r2SCANh predicts that triclinic W7AlCa7Sr16SbO48 [P1] has a computed bandgap of 4.2 eV.